Simulation summary

Q: What does PBEsol give for the (11-20) surface of CaV2As2 (P-3m1) (7.9 Å film)?
A: The work function is 3.8 eV.

Q: What does PBE give for Hf replacing Sc (Hf_Sc) (site 2 of 2) in AlSc2YN4 (P2/m) (1 out of 8)?
A: The calculated gap between filled and empty levels is 0.000 eV.